Within r²SCAN + Boltzmann transport, a smooth, adsorbate-free (111)-oriented BCC Mo surface (primitive surface cell) (remark: this method missed its lab check) is found to have a drift-momentum loss fraction 1 − p on electron scattering (specular = 0) of 0.938, an excess resistivity × film thickness per surface, thick-film limit of 10.83 μΩ cm nm, an unrelaxed 1 − p, with p the Fuchs specularity parameter (0 for specular reflection) of 0.901 and a (ρ − ρ_bulk)·d per surface of a thick film in the fully diffuse limit of 11.55 μΩ cm nm. Within PBEsol + Boltzmann transport, clean, atomically flat fcc Cu(221) (primitive surface cell) (remark: the same calculation in r2SCAN missed its lab check) is found to have a drift-momentum loss fraction 1 − p on electron scattering (specular = 0) of 0.326, a dρ/d(1/t) per surface in the thick-film limit, averaged over transport directions of 3.98 μΩ cm nm, a thickness-normalised excess resistivity Δρ·d for one surface of a thick film, current in the [1-10] direction of 1.69 μΩ cm nm, a thickness-normalised excess resistivity Δρ·d for one surface of a thick film, current in the [11-4] direction of 6.28 μΩ cm nm, an unrelaxed 1 − p, with p the Fuchs specularity parameter (0 for specular reflection) of 0.324 and a (ρ − ρ_bulk)·d per surface of a thick film in the fully diffuse limit of 12.21 μΩ cm nm. single N atom adsorbed on the fcc Ir(110) surface in each periodic cell (125 Å² surface cell) was studied in PBEsol+SOC + Boltzmann transport (remark: the same calculation in r2SCAN missed its lab check), where its drift-momentum loss fraction 1 − p on electron scattering (specular = 0) equals 0.557, its dρ/d(1/t) per surface in the thick-film limit, averaged over transport directions equals 4.09 μΩ cm nm, its thickness-normalised excess resistivity Δρ·d for one surface of a thick film, current in the [1-10] direction equals 3.31 μΩ cm nm, its thickness-normalised excess resistivity Δρ·d for one surface of a thick film, current in the [001] direction equals 4.87 μΩ cm nm, its diffuse-scattering cross-section of a single defect equals 15.2 Å² and its Δ(ρd) at 1 defect/nm², relative to the clean surface equals 1.11 μΩ cm nm. Within LAK + Boltzmann transport, Si-terminated fluorite CoSi2(100) with one adsorbed N atom per cell (113 Å² surface cell) (remark: the same calculation in r2SCAN missed its lab check on pure metals; the bare face reconstructs in this cell; includes a change of the whole surface's reconstruction) is found to have a drift-momentum loss fraction 1 − p on electron scattering (specular = 0) of 0.566, an excess resistivity × film thickness per surface, thick-film limit of 9.21 μΩ cm nm, a diffuse-scattering cross-section of a single defect of -8.5 Å² and a Δ(ρd) at 1 defect/nm², relative to the clean surface of -1.38 μΩ cm nm.